Computed values

H-covered Ge(111), reaction AsH3(g) + H* → AsH2* + H2(g) (exchange with a surface group; the two bonds swap partners) at a surface Ge atom, 1.25 nm² cell
functional: transition-state theory on RPBE//r2SCAN+rVV10
remark: not checked against measurements
log10 of the rate of crossing the barrier in s⁻¹ (from the gas at 1 Torr, per free site, 300 °C): -13.4
log10 of the rate of crossing the barrier in s⁻¹ (from the gas at 1 Torr, per free site, 400 °C): -10.9
log10 of the rate of crossing the barrier in s⁻¹ (from the gas at 1 Torr, per free site, 500 °C): -9.1

Si0.5Ge0.5 (001) 2x1, clean, fully strained to Si, in-plane strain −2.0%, reaction Si2H6(g) → Si2H5* + H* (dissociative adsorption) at the two atoms of one dimer (bare Ge and bare Ge), 2.36 nm² surface cell
functional: transition-state theory on r2SCAN+rVV10
remark: this method missed its lab check on barriers; one random arrangement of the alloy
log10 of the rate of crossing the barrier in s⁻¹ (from the gas at 1 Torr, per free site, 400 °C): 1.9
log10 of the rate of crossing the barrier in s⁻¹ (from the gas at 1 Torr, per free site, 600 °C): 1.8
log10 of the rate of crossing the barrier in s⁻¹ (from the gas at 1 Torr, per free site, 800 °C): 1.7
log10 of the rate of crossing the barrier in s⁻¹ (from the gas at 1 Torr, per free site, 1000 °C): 1.7
log10 of the rate constant of crossing the barrier in s⁻¹ (from the adsorbed state, 400 °C): 8.2
log10 of the rate constant of crossing the barrier in s⁻¹ (from the adsorbed state, 600 °C): 9.0

amorphous SiO2 with 4.1 OH per nm², etch step (*O)2Si(OH)2 + H2O(g) → (*O)Si(OH)3 + *OH (H2O breaking the Si-O back bond; once the site has reacted with 1 H2O), at the Si that starts bonded to O at 1.61, O at 1.63, O at 1.63 and O at 1.63 Å, whose 1.63 Å bond breaks, 1.45 nm² cell
functional: transition-state theory on rev-vdW-DF2//r2SCAN+rVV10
remark: r2SCAN+rVV10 missed its lab check on barriers; one patch of a glass that a learned potential made; one site of one small amorphous model; the surface is metastable, as it has a lower form
log10 of the rate of crossing the barrier in s⁻¹ (from the gas at 1 Torr, per free site, 250 °C): -6.7
log10 of the rate of crossing the barrier in s⁻¹ (from the gas at 1 Torr, per free site, 600 °C): -3.3
log10 of the rate constant of crossing the barrier in s⁻¹ (from the adsorbed state, 25 °C): -13.3
log10 of the rate constant of crossing the barrier in s⁻¹ (from the adsorbed state, 250 °C): -2.5
log10 of the rate constant of crossing the barrier in s⁻¹ (from the adsorbed state, 600 °C): 3.2

clean Si(001)-(2×1) under −3.0% biaxial strain, reaction SiH4(g) → SiH3* + H* (dissociative adsorption) at the two atoms of one dimer (bare Si and bare Si), 2.22 nm² surface cell
functional: transition-state theory on HSE06-D3(BJ)//r2SCAN+rVV10
remark: r2SCAN+rVV10 missed its lab check on barriers
log10 of the rate of crossing the barrier in s⁻¹ (from the gas at 1 Torr, per free site, 400 °C): 3.8
log10 of the rate of crossing the barrier in s⁻¹ (from the gas at 1 Torr, per free site, 600 °C): 3.7
log10 of the rate of crossing the barrier in s⁻¹ (from the gas at 1 Torr, per free site, 800 °C): 3.6
log10 of the rate of crossing the barrier in s⁻¹ (from the gas at 1 Torr, per free site, 1000 °C): 3.6
log10 of the rate constant of crossing the barrier in s⁻¹ (from the adsorbed state, 400 °C): 9.5
log10 of the rate constant of crossing the barrier in s⁻¹ (from the adsorbed state, 600 °C): 10.1

H-covered Si(001)-(2×1) whose reaction site has one C atom directly underneath, reaction GeH4(g) + H* → GeH3* + H2(g) (exchange with a surface group; the molecule's Ge atom gives one of its own H atoms to the leaving group, and takes the surface's) at a surface Si atom, 2.36 nm² surface cell
functional: transition-state theory on HSE06-D3(BJ)//r2SCAN+rVV10
remark: not checked against measurements
log10 of the rate of crossing the barrier in s⁻¹ (from the gas at 1 Torr, per free site, 400 °C): -8.8
log10 of the rate of crossing the barrier in s⁻¹ (from the gas at 1 Torr, per free site, 600 °C): -5.5
log10 of the rate of crossing the barrier in s⁻¹ (from the gas at 1 Torr, per free site, 800 °C): -3.5
log10 of the rate of crossing the barrier in s⁻¹ (from the gas at 1 Torr, per free site, 1000 °C): -2.0
log10 of the rate constant of crossing the barrier in s⁻¹ (from the adsorbed state, 400 °C): -1.7
log10 of the rate constant of crossing the barrier in s⁻¹ (from the adsorbed state, 600 °C): 1.9

H-passivated GaN(0001), reaction GeH4(g) + H* → GeH3* + H2(g) (exchange with a surface group; the molecule's H atom bonds to the surface group's H atom, and the rest of the molecule stays on the surface) at a surface Ga atom, three out of four top-layer atoms carry H, 1.05 nm² simulation cell
functional: transition-state theory on r2SCAN+rVV10
remark: not checked against measurements
log10 of the rate of crossing the barrier in s⁻¹ (from the gas at 1 Torr, per free site, 700 °C): -0.7
log10 of the rate of crossing the barrier in s⁻¹ (from the gas at 1 Torr, per free site, 900 °C): 0.2
log10 of the rate of crossing the barrier in s⁻¹ (from the gas at 1 Torr, per free site, 1100 °C): 0.8
log10 of the rate constant of crossing the barrier in s⁻¹ (from the adsorbed state, 700 °C): 5.0
log10 of the rate constant of crossing the barrier in s⁻¹ (from the adsorbed state, 900 °C): 6.3
log10 of the rate constant of crossing the barrier in s⁻¹ (from the adsorbed state, 1100 °C): 7.2

(0001)-oriented β-Si3N4 covered by OH and NH species at respective areal densities of 6.0 and 6.0 per nm², etch step (*N)2(*NH)Si(OH) + H2O(g) → (*N)2Si(OH)2···*NH2 (H2O adding across the Si-N back bond (to *NH), with a neighbouring group of the surface as the proton's relay), 1.50 nm² surface cell
functional: transition-state theory on rev-vdW-DF2//r2SCAN+rVV10
remark: r2SCAN+rVV10 missed its lab check on barriers; the surface is metastable, as it has a lower form
log10 of the rate of crossing the barrier in s⁻¹ (from the gas at 1 Torr, per free site, 25 °C): -17.9
log10 of the rate of crossing the barrier in s⁻¹ (from the gas at 1 Torr, per free site, 250 °C): -9.8
log10 of the rate of crossing the barrier in s⁻¹ (from the gas at 1 Torr, per free site, 600 °C): -5.4
log10 of the rate constant of crossing the barrier in s⁻¹ (from the adsorbed state, 25 °C): -16.2
log10 of the rate constant of crossing the barrier in s⁻¹ (from the adsorbed state, 250 °C): -4.4
log10 of the rate constant of crossing the barrier in s⁻¹ (from the adsorbed state, 600 °C): 1.8

monolayer h-BN, etch step F2(g) → F (near the surface, with no covalent bond to it) + F (on 1 B) (F2 breaking its F-F bond), 1.35 nm² surface cell
functional: transition-state theory on r2SCAN+rVV10
remark: not checked against measurements; a spin crossing wasn't calculated
log10 of the rate of crossing the barrier in s⁻¹ (from the gas at 1 Torr, per free site, 25 °C): 4.5
log10 of the rate of crossing the barrier in s⁻¹ (from the gas at 1 Torr, per free site, 250 °C): 4.0
log10 of the rate of crossing the barrier in s⁻¹ (from the gas at 1 Torr, per free site, 600 °C): 3.9
log10 of the rate constant of crossing the barrier in s⁻¹ (from the adsorbed state, 25 °C): 9.6
log10 of the rate constant of crossing the barrier in s⁻¹ (from the adsorbed state, 250 °C): 10.9
log10 of the rate constant of crossing the barrier in s⁻¹ (from the adsorbed state, 600 °C): 11.7

LaF3(0001), ligand transfer F* + SiCl4 → Cl* + SiFCl3, which hands Cl to a top La atom (originally bonded to 9 F; already with 1 Cl in place of as many F), 1.33 nm² cell
functional: transition-state theory on RPBE//r2SCAN+rVV10
remark: r2SCAN+rVV10 missed its lab check on barriers; other bonds change too; the barrier may be largely the molecule's release from another site
log10 of the rate of crossing the barrier in s⁻¹ (from the gas at 1 Torr, per free site, 150 °C): -14.3
log10 of the rate of crossing the barrier in s⁻¹ (from the gas at 1 Torr, per free site, 250 °C): -11.3
log10 of the rate of crossing the barrier in s⁻¹ (from the gas at 1 Torr, per free site, 350 °C): -9.3